DFT results

Formula & System & Theory & Remark & Result \\
\hline
a-InGaZnO4 with a surface OH coverage of 6.9 per nm² & reaction O-H* + Hf(NMe2)4 → O-Hf(NMe2)3* + HNMe2 (Hf(NMe2)4 = tetrakis(dimethylamido)hafnium) at a full inhibitor layer of (dimethylamino)trimethylsilane (bound by SiMe3(NMe2) + H* → SiC3H9* + C2H7N; 3.4 per nm²), less one molecule per cell,, A = 1.16 nm² per cell & r2SCAN+rVV10 & one patch of a glass that a learned potential made; the slab has a lower form & atoms-in-molecules (AIM) charge of the reacting O atom at the transition state -1.30 e; atoms-in-molecules (AIM) charge of the reacting H atom at the transition state 0.53 e; atoms-in-molecules (AIM) charge of the reacting Hf atom at the transition state 2.49 e; atoms-in-molecules (AIM) charge of the reacting N atom at the transition state -1.27 e \\
a-HfO2 with a surface OH coverage of 6.7 per nm² & reaction O-[C3H9Si]* + MoCl5 → O-MoCl4* + [C3H9Si]Cl at a full inhibitor layer of (dimethylamino)trimethylsilane (bound by SiMe3(NMe2) + H* → SiC3H9* + C2H7N; 2.5 per nm²), A = 1.19 nm² per cell & r2SCAN+rVV10 & an unconfirmed saddle; one patch of a glass that a learned potential made; other bonds change too & atoms-in-molecules (AIM) charge of the reacting O atom at the transition state -1.02 e; atoms-in-molecules (AIM) charge of the reacting Si atom at the transition state 2.90 e; atoms-in-molecules (AIM) charge of the reacting Mo atom at the transition state 2.23 e; atoms-in-molecules (AIM) charge of the reacting Cl atom at the transition state -0.64 e \\
a-SiO2 with a surface OH coverage of 4.1 per nm² & reaction Mo(CO)6 → Mo(CO)5* + CO at a full inhibitor layer of butanoic acid (bound by nPrCOOH + OH* → C4H7O2* + H2O; 3.4 per nm²), less one molecule per cell,, A = 1.45 nm² per cell & r2SCAN+rVV10 & one patch of a glass that a learned potential made; the slab has a lower form & atoms-in-molecules (AIM) charge of the reacting O atom at the transition state -1.49 e; atoms-in-molecules (AIM) charge of the reacting Mo atom at the transition state 1.47 e; atoms-in-molecules (AIM) charge of the reacting C atom at the transition state 1.11 e \\
Cu2O(100) with 5.6 bridging OH per 100 Å² (model for the native oxide on copper) & reaction O-H* + Ta(NMe2)5 → O-Ta(NMe2)4* + HNMe2 (Ta(NMe2)5 = pentakis(dimethylamido)tantalum), A = 1.43 nm² per cell & r2SCAN+rVV10 & - & atoms-in-molecules (AIM) charge of the reacting O atom at the transition state -1.23 e; atoms-in-molecules (AIM) charge of the reacting H atom at the transition state 0.56 e; atoms-in-molecules (AIM) charge of the reacting Ta atom at the transition state 2.71 e; atoms-in-molecules (AIM) charge of the reacting N atom at the transition state -1.23 e \\
amorphous Al2O3 with 7.2 OH per nm² & reaction AlMe3 → AlMe2* + Me* (AlMe3 = trimethylaluminium), 1.11 nm² cell & r2SCAN+rVV10 & one patch of a glass that a learned potential made; other bonds change too; the slab has a lower form & atoms-in-molecules (AIM) charge of the reacting O atom at the transition state -1.72 e; atoms-in-molecules (AIM) charge of the reacting C atom at the transition state -0.74 e \\
bare TiN(100) surface & reaction [C5H7O2]* + Mo(MeCp)(CO)2(NO) → [C5H7O2]Mo(MeCp)(CO)(NO)* + CO (Mo(MeCp)(CO)2(NO) = dicarbonyl(methylcyclopentadienyl)(nitrosyl)molybdenum) at a full inhibitor layer of acetylacetone (enol) (bound by Hacac → C5H7O2* + ½ H2; 3.4 per nm²), less one molecule per cell,, A = 1.78 nm² per cell & r2SCAN+rVV10 & an unconfirmed saddle & atoms-in-molecules (AIM) charge of the reacting O atom at the transition state -1.27 e; atoms-in-molecules (AIM) charge of the reacting Mo atom at the transition state 1.64 e; atoms-in-molecules (AIM) charge of the reacting C atom at the transition state 1.02 e \\
bare W(110) & reaction [C5H13O2Si]* + Ru(tmm)(CO)3 → [C5H13O2Si]Ru(tmm)(CO)2* + CO (Ru(tmm)(CO)3 = tricarbonyl(trimethylenemethane)ruthenium) at a full inhibitor layer of trimethoxy(propyl)silane (bound by Si(nPr)(OMe)3 → SiC5H13O2* + CH2O* + ½ H2; 2.0 per nm²), 1.48 nm² cell & r2SCAN+rVV10 & an unconfirmed saddle & atoms-in-molecules (AIM) charge of the reacting O atom at the transition state -1.39 e; atoms-in-molecules (AIM) charge of the reacting Ru atom at the transition state 0.86 e; atoms-in-molecules (AIM) charge of the reacting C atom at the transition state 1.18 e \\
bare Ru(0001) slab & reaction [C4H9O3P]H* + HfCp(NMe2)3 → [C4H9O3P]Hf(C5H5)(NMe2)2* + HNMe2 (HfCp(NMe2)3 = (cyclopentadienyl)tris(dimethylamido)hafnium) at a full inhibitor layer of butylphosphonic acid (bound by BuPO3H2 → PC4H10O3* + ½ H2; 5.7 per nm²), less one molecule per cell,, A = 1.57 nm² per cell & r2SCAN+rVV10 & an unconfirmed saddle; the reference layer relaxed to a lower form & atoms-in-molecules (AIM) charge of the reacting O atom at the transition state -1.55 e; atoms-in-molecules (AIM) charge of the reacting H atom at the transition state 0.44 e; atoms-in-molecules (AIM) charge of the reacting Hf atom at the transition state 2.38 e; atoms-in-molecules (AIM) charge of the reacting N atom at the transition state -1.17 e \\
a-TiO2 with a surface OH coverage of 4.1 per nm² & reaction O-H* + Ru(C6H6)(chd) → O-Ru(chd)(C6H6·H)* (Ru(C6H6)(chd) = (benzene)(1,3-cyclohexadiene)ruthenium), A = 1.46 nm² per cell & r2SCAN+rVV10 & one patch of a glass that a learned potential made & atoms-in-molecules (AIM) charge of the reacting O atom at the transition state -1.00 e; atoms-in-molecules (AIM) charge of the reacting H atom at the transition state 0.20 e; atoms-in-molecules (AIM) charge of the reacting Ru atom at the transition state 0.77 e; atoms-in-molecules (AIM) charge of the reacting C atom at the transition state -0.07 e \\
amorphous Si3N4 with 4.3 NH2 and 4.3 NH per nm² & reaction [C2H3O2]* + Ru(tmm)(CO)3 → [C2H3O2]Ru(tmm)(CO)2* + CO (Ru(tmm)(CO)3 = tricarbonyl(trimethylenemethane)ruthenium) at a full inhibitor layer of acetic acid (bound by AcOH + NH2* → C2H3O2* + NH3; 4.3 per nm²), 1.16 nm² cell & r2SCAN+rVV10 & an unconfirmed saddle; one patch of a glass that a learned potential made; the slab has a lower form & atoms-in-molecules (AIM) charge of the reacting O atom at the transition state -1.23 e; atoms-in-molecules (AIM) charge of the reacting Ru atom at the transition state 0.89 e; atoms-in-molecules (AIM) charge of the reacting C atom at the transition state 1.15 e \\
hydroxylated m-ZrO2(-111) with 4.5 bridging OH/nm² & reaction O-[C4H12NSi]* + HfCl4 → O-HfCl3* + [C4H12NSi]Cl* at a full inhibitor layer of bis(dimethylamino)dimethylsilane (bound by SiMe2(NMe2)2 + H* → SiC4H12N* + C2H7N; 2.3 per nm²), less one molecule per cell,, A = 1.33 nm² per cell & r2SCAN+rVV10 & - & atoms-in-molecules (AIM) charge of the reacting O atom at the transition state -1.33 e; atoms-in-molecules (AIM) charge of the reacting Si atom at the transition state 2.99 e; atoms-in-molecules (AIM) charge of the reacting Hf atom at the transition state 2.56 e; atoms-in-molecules (AIM) charge of the reacting Cl atom at the transition state -0.75 e \\
a-Ta2O5 with a surface OH coverage of 4.7 per nm² & reaction [C4H9O3P]H* + HfCl4 → [C4H9O3P]HfCl3* + HCl at a full inhibitor layer of butylphosphonic acid (bound by BuPO3H2 + OH* → PC4H10O3* + H2O; 4.7 per nm²), A = 1.27 nm² per cell & r2SCAN+rVV10 & one patch of a glass that a learned potential made; the slab has a lower form & atoms-in-molecules (AIM) charge of the reacting O atom at the transition state -1.48 e; atoms-in-molecules (AIM) charge of the reacting H atom at the transition state 0.46 e; atoms-in-molecules (AIM) charge of the reacting Hf atom at the transition state 2.57 e; atoms-in-molecules (AIM) charge of the reacting Cl atom at the transition state -0.51 e \\